First-principles data

VOSe (space group C2/m) / r2SCAN+rVV10 / energy of formation -1.69 eV/atom